Simulation summary

| Formula | Space group | System | Theory | Remark | Result |
|---|---|---|---|---|---|
| gaseous SiCl4 | - | name: silicon tetrachloride | ωB97X-D3(BJ) | - | zero-point vibrational energy (ZPVE) 0.204 eV; harmonic frequency of the softest vibrational mode 146 cm⁻¹; highest vibrational frequency in the harmonic approximation 637 cm⁻¹ |
| Si dangling bond back-bonded to three O atoms near the interface of SiO2 on Si0.75Ge0.25(001) strained to Si | - | 3.6 Å into the amorphous SiO2 from interface 2, total charge 0, reaction: Si• + HF → Si-F + H | LC-ωPBE | one path at one site in one model; the released atom ends up bonded, not free; not checked against measurements | forward activation energy 1.08 eV |
| HF adsorbed on α-quartz SiO2(10-10) with 7.6 vicinal silanols per nm² | - | undissociated, 0.76 molecules/nm² | RPA+rSE@PBEsol//r2SCAN+rVV10 | not checked against measurements | E_ads (negative for stable adsorption) -0.59 eV |
| Ti(N(CH3)2)2(NH2)Cp adsorbed on N/Ti-terminated TiN(100) | - | - | rev-vdW-DF2 | this method missed its lab check; some starts fell apart, so it may be short-lived | formation energy relative to Ti(s), CH4(g), NH3(g) and H2(g) 5.28 eV |
| polar orthorhombic (Pca21) Hf0.5Zr0.5O2 with Mn on 3.12% of the cation sites and compensating vacancies on 1.56% of the O sites | - | fully relaxed (zero stress), one Zr16Hf15MnO63 SQS realization, single ferroelectric domain, Voigt axes 1 ∥ long lattice vector and 3 ∥ P counted from fluorite | DFT-PBEsol | not checked against measurements | C44 79 GPa; C55 80 GPa; C66 116 GPa |
| an isolated pair of neutral Cu and In atoms | - | lowest electronic state found, classical scattering by the repulsive part of the potential, by centre-of-mass energy | scalar-relativistic r2SCAN | not checked against measurements | σm at 100 eV 4.36 Å²; σm at 300 eV 2.78 Å²; σm at 1000 eV 1.50 Å²; σm at 3000 eV 0.803 Å² |
| otherwise H-terminated Si(110) | - | band of the Si-H stretch of SiH bonded to three Si (2 modes per cell) at the reacting site after the step Si2H6(g) → SiH3* + SiH3* (at two bonded surface atoms (bare Ge and bare Ge)), cell area 1.3 nm² | r2SCAN+rVV10 | the product may have lower forms | ω_harm (intensity-weighted mean) 2161 cm⁻¹; 0→1 transition wavenumber (Morse oscillator estimate) 2082 cm⁻¹; harmonic frequency of the deuterated isotopologue (D replacing H) 1554 cm⁻¹ |
| a-InGaZnO4 (cooling rate 270 K/ps) | - | In atom (bonded to 5 O; 3.62 Å from the defect) at an O vacancy (charge +2; the missing O was bonded to 1 In, 1 Ga and 1 Zn; nearest metals Ga at 1.7 Å, Zn at 2.4 Å, In at 2.9 Å, Zn at 3.1 Å and In at 3.6 Å) | LAK on r2SCAN geometries | such values missed their lab check, which had only other elements; a learned potential made the glass; the structure isn't a minimum in HSE06 | C_Q (e²qQ/h) of ¹¹⁵In 341 MHz |
| gaseous Mo(O2CH) | - | name: (formato)molybdenum | PBE0-D3(BJ)//ωB97X-D3(BJ) | not checked against measurements; a ground state's spin is unsure | electron affinity (adiabatic) 1.02 eV; VDE of the anion 1.52 eV |
| a-HfO2 slab with 6.7 surface OH per nm² | - | reaction Hf(NEtMe)4 → HfC12H32N4(H)* (in which the surface's O-H bond parts, with what it took from the surface in brackets; Hf(NEtMe)4 = tetrakis(ethylmethylamido)hafnium) at a full inhibitor layer of butylphosphonic acid (bound by BuPO3H2 + OH* → PC4H10O3* + H2O; 3.3 per nm²), less one molecule per cell,, 1.19 nm² supercell | optB88-vdW//r2SCAN+rVV10 | not checked against measurements; one patch of a glass that a learned potential made | ΔE_rxn (separated reactants → adsorbed products) -2.33 eV |
| pristine surface of amorphous Al2O3 | - | surface Al atom (bonded to 4 O, and to Cl of the adsorbate; 1.0 Å below the adsorbate-free surface's top heavy atom) beside reacted TiCl4 (split into Cl3Ti (on Al and O) and Cl (on Al)), at a coverage of 0.90/nm² | r2SCAN+rVV10 | one small patch, and a learned potential made the glass; other products may be lower | shortest Al–O bond length 1.80 Å; distance from Al to its farthest bonded O neighbor 1.92 Å; r(Al_surf–Cl_ads) 2.22 Å |
| hydroxylated rutile SnO2(110), with 4.7 terminal OH and 4.7 bridging OH per nm², after adsorbing 4.7 HF per nm² | - | 1.29 nm² cell | r2SCAN+rVV10 | sensitive to the slab's thickness | mean net atomic charge (Bader) before modification, surface Sn that gains 1 added F neighbours 2.60 e; post-modification mean Bader charge of surface Sn bound to 1 added F 2.66 e; initial mean bond distance to back-bonded O neighbors, intact bonds, for surface Sn that takes up 1 added F 2.078 Å; mean bond distance from surface Sn carrying 1 added F to its back-bonded O neighbours, intact bonds, after modification 2.067 Å |
| amorphous phase of In-Ga-Zn-O with 10:1:1 cation stoichiometry | - | O atom (bonded to 4 In; 2.82 Å from the defect) at interstitial H (charge -1; as H on metal; nearest metals In at 1.9 Å, In at 2.3 Å, In at 2.9 Å, Ga at 3.1 Å and Ga at 3.4 Å) | DFT-r2SCAN | such values missed their lab check; a learned potential made the glass; usually not the lowest form at this charge | nuclear quadrupole coupling constant C_Q of ¹⁷O 2.25 MHz; EFG asymmetry parameter η 0.85 |
| clean ruthenium (0001) versus OH-terminated amorphous SiO2 (4.1 OH/nm²) | - | initial uptake of bis(diethylamino)silane after the inhibitor aniline (100 Pa; a layer with a one-molecule gap in each cell wherever it stays), at 10 Pa precursor | transition-state theory on rev-vdW-DF2//r2SCAN+rVV10 (no better than guessing on published processes) | this method missed its lab check on sticking probabilities; first steps on ideal surfaces, not a film's selectivity; one patch of a glass that a learned potential made; the reference surface relaxed to a lower form; the slab has a lower form; this approach missed its lab check on selectivity; uptake on Ru(0001) is rough | log10 of the ratio of the uptake rate on Ru(0001) to that on SiO2 at 150 °C 0.4; log10 of the ratio of the uptake rate on Ru(0001) to that on SiO2 at 250 °C 1.7; log10 of the ratio of the uptake rate on Ru(0001) to that on SiO2 at 350 °C 2.7 |
| InCl3 adsorbed on bare Rh(111) | - | coverage 1.01 per nm², intact | r2SCAN+rVV10 | at best metastable, as a reacted form is lower in r2SCAN+rVV10 | slab deformation energy 0.37 eV; deformation energy of the adsorbate 1.89 eV; interaction energy between the distorted adsorbate and distorted surface -5.29 eV; change in nonlocal dispersion energy on adsorption -0.69 eV; ΔZPE of adsorption 0.00 eV; ω_max of the adsorbate (harmonic) 230 cm⁻¹ |
| polar orthorhombic (Pca21) Hf0.5Zr0.5O2 with Ca on 3.12% of the cation sites and compensating vacancies on 1.56% of the O sites | - | uniform switching through the tetragonal structure, (001) film, ε_biax = -3%, one quasirandom Zr16Hf15CaO63 cell | DFT (LDA) | the same calculation in r2SCAN+rVV10 missed its lab check; real films switch at far lower fields | Ec,int from the path's maximum slope, forward direction 9.4 MV/cm; Ec,int from the path's maximum slope, backward direction 8.2 MV/cm |
| reaction of F⁻ with the SiH(SiH3)2–Cl cluster model of halogen-etched Si that breaks the Si–Cl bond in water | - | associative pathway, 3 additional explicit waters, etchant concentration 1 mol/L | ωB97M-V/SMD//B3LYP-D4 | this method missed its lab check | G(reactant complex) − G(separated reactants) at 25 °C 31.2 kJ/mol; free energy of the adduct intermediate relative to the isolated reactants at 25 °C -31.6 kJ/mol; Gibbs free energy of the product complex relative to the separated reactants at 25 °C -35.9 kJ/mol |
| cubic Al (aluminum) | Fm-3m | self-supporting film (orientation (110), thickness 0.42 nm), 3 atomic layers thick, [001] transport direction, T = 300 K | RPBE on rescaled r2SCAN geometries | not checked against measurements | ballistic conductance per unit width for a Fermi level shift of -0.2 eV 6.54 G₀/nm; ballistic conductance per unit width for a Fermi level shift of -0.1 eV 6.61 G₀/nm; ballistic conductance per unit width for a Fermi level shift of +0.1 eV 6.59 G₀/nm; ballistic conductance per unit width for a Fermi level shift of +0.2 eV 6.77 G₀/nm |
| H3O⁺-assisted cleavage of the Si–N bond of Si(NHSiH3)(OH)2-NHSiH3 (a Si3N4 model cluster) by HF in water | - | reactants plus 3 explicit H2O, preformed etchant complex conc. 1 M, associative mechanism | ωB97M-V/SMD//B3LYP-D4 | this method missed its lab check; the change with temperature is unreliable; rough, as its top isn't a saddle; ωB97M-V's Si-N barriers are far below those from measured etch rates | maximum Gibbs energy rise from the reactants or any minimum to a later transition state at 80 °C 38.4 kJ/mol; base-10 logarithm of the per-bond Eyring rate in s⁻¹ at 80 °C and a pre-associated etchant concentration of 1 mol L⁻¹ 7.2 |
| bixbyite indium(III) oxide | Ia-3 | point defect N_O, charge state q = 0, spin S = 1/2, defect density 1×10²⁰ cm⁻³ | HSE06 (partly with r2SCAN force constants) + T-matrix and Boltzmann transport | the same calculation in r2SCAN missed its lab check; leaves out scattering by the defect's spin or reorientation | mean phonon-defect scattering rate at 0.5 THz (mass perturbation only) 4.3e-06 ns⁻¹; mean phonon-defect scattering rate at 1 THz (mass perturbation only) 6.5e-05 ns⁻¹; mean phonon-defect scattering rate at 1.5 THz (mass perturbation only) 0.00032 ns⁻¹; mean phonon-defect scattering rate at 2 THz (mass perturbation only) 0.00095 ns⁻¹; mean phonon-defect scattering rate at 3 THz (mass perturbation only) 0.0036 ns⁻¹; mean phonon-defect scattering rate at 4 THz (mass perturbation only) 0.0043 ns⁻¹ |
| bare Si0.5Ge0.5(100), with buckled dimers (p(2×2)) | - | one impact of a neutral 25 eV Ar atom, incident along the normal, on a line that passes 0.80 Å from Ge at the top and 1.81 Å from Ge 1.5 Å below the top, slab at 0 K, depths below the host's highest atom, negative above it | r2SCAN molecular dynamics | one trajectory, not a mean | nearest-neighbor distance dNN of the projectile at 1.2 fs 3.85 Å; nearest-neighbor distance dNN of the projectile at 7.1 fs 3.22 Å; nearest-neighbor distance dNN of the projectile at 13.1 fs 2.60 Å; nearest-neighbor distance dNN of the projectile at 19.2 fs 2.02 Å; nearest-neighbor distance dNN of the projectile at 26.2 fs 1.59 Å; nearest-neighbor distance dNN of the projectile at 28 fs 1.58 Å |
| NH2/H-terminated AlN(10-10), with one NH2 per surface Al and one H per surface N | - | reaction N-H* + MgCp2 → N-Mg(C5H5)* + CpH (first ligand exchange), 0.93 nm² surface cell | r2SCAN+rVV10 | - | zero-point energy correction to the activation energy from the adsorbed state -0.11 eV; ΔZPE of the transition state relative to the separated reactants -0.08 eV; ZPE(adsorbed state before reaction) − ZPE(separated reactants) 0.04 eV; change in the reaction energy on including ZPE, for separated reactants going to separated products -0.03 eV |
| gas-phase reaction GeH3(tBu) → GeH3 + tBu | - | - | a collision-limit estimate on r2SCAN-D4//PBE0-D3(BJ) | not checked against measurements | upper-bound log10 k(p→∞) at 200 °C, with k in s⁻¹ -8.8; upper-bound log10 k(p→∞) at 300 °C, with k in s⁻¹ -3.9; upper-bound log10 k(p→∞) at 400 °C, with k in s⁻¹ -0.5 |
| gas-phase ion-pair formation e⁻ + IrCp(NCMe) → IrCp⁻ + MeCN⁺ + e⁻ | - | NCMe: acetonitrile | r2SCAN-D4//ωB97X-D3(BJ) | not checked against measurements | reaction threshold energy from thermochemistry at 0 K 12.47 eV |
| amorphous In-Ga oxide (In:Ga = 1:1) | - | O atom (of a hydroxyl; neighbours Ga at 1.90 Å (which has 4 O), In at 2.28 Å (6 O), In at 2.56 Å (7 O); H at 0.979 Å; 0.98 Å from the defect) at interstitial H (charge +1; as a hydroxyl; nearest metals Ga at 2.4 Å, In at 2.7 Å, Ga at 3.0 Å, Ga at 3.0 Å and In at 3.1 Å) | r2SCAN with half a core hole | such values missed their lab check; a learned potential made the glass | chemical shift of the O K absorption edge onset vs. the same atom with the defect absent 2.16 eV; centre-of-gravity shift of the O K-edge absorption spectrum with respect to the same atom in the defect-free cell 1.81 eV |
| elementary step NCCN* → 2CN* on the Ru(10-15) surface | - | - | harmonic transition-state theory on r2SCAN+rVV10//rev-vdW-DF2 | the same calculation in rev-vdW-DF2 missed its lab check on barriers | log10 of the forward rate constant in s⁻¹ at 200 °C 11.1; log10 of the forward rate constant in s⁻¹ at 300 °C 11.5; log10 of the forward rate constant in s⁻¹ at 400 °C 11.8; log10 of the backward rate constant in site⁻¹ s⁻¹ at 300 °C and unit coverages -7.1 |
| MgO | Fm-3m | Ni migration by the interstitial mechanism, path: the lowest for long-range travel, charge 0 | DFT-HSE06 | not checked against measurements | minimum eigenvalue of ΔPij = Pij(saddle) − ⟨Pij(ground state)⟩, averaged over orientations, P being the elastic dipole tensor (positive for expansion) -5.8 eV; second-largest eigenvalue of the migration dipole tensor P_sad − ⟨Pgs⟩, ground state averaged over its orientations, positive sign for dilation -2.1 eV; max. principal value of the migration dipole tensor, transition state minus orientational average of the ground state (> 0 for expansion) 5.0 eV |
| N adatom on a freestanding 2H-MoTe2 monolayer | - | - | r2SCAN+rVV10 | the same atoms are lower as another defect; not checked against measurements | formation enthalpy of the neutral defect with respect to N2(g) 3.94 eV |
| cell of 16 MgO formula units in the NaCl structure with 1 Be substituting for Mg | - | (111) film clamped to the lattice of TiN, space group Cm, pseudocubic axes a ≤ b ≤ c, single domain at 0 K and fixed strain | DFT (LDA) | not checked against measurements; r2SCAN+rVV10 missed a lab check of how strain shifts anatase's soft mode; r2SCAN+rVV10 misses the rise in permittivity seen in real (Be,Mg)O films | induced out-of-plane polarisation at a field of 1 MV/cm, in the softer sense 0.79 μC cm⁻²; energy density ∫E dP on charging to 1 MV/cm in the softer of the two out-of-plane directions 0.40 J/cm³ |
| amorphous phase of In-Ga-Zn-O with 4:2:3 cation stoichiometry | - | Zn atom (bonded to 4 O at 1.95 to 2.04 Å), pristine structure from quench run 5 | r2SCAN with semicore states | such values missed their lab check; a learned potential made the glass | C_Q (e²qQ/h) of ⁶⁷Zn 17.1 MHz |
| O vacancy near the SiO2/GaN interface, polar faces of GaN | - | 3.6 Å into amorphous SiO2 from interface 1 (Ga face, (0001), of GaN), site bonded to 2 Si | DFT-HSE06 | one site in one model | total spin moment in charge state 0 0.00 μ_B; shortest distance between Si atoms on opposite sides of the vacancy, charge state 0 2.71 Å |
| gas-phase reaction TaF4(OiPr) → TaHF4 + Me2CO | - | - | ωB97M-V | not checked against measurements; the saddle lies below the separated products | ΔH‡_298K for a single step 155.8 kJ/mol; one-step activation free energy at 298 K and 1 bar 164 kJ/mol; one-step activation free energy at 500 K and 1 bar 167 kJ/mol; one-step activation free energy at 700 K and 1 bar 171 kJ/mol; molar entropy of activation for one step at 298 K and 1 bar -26 J/(mol K) |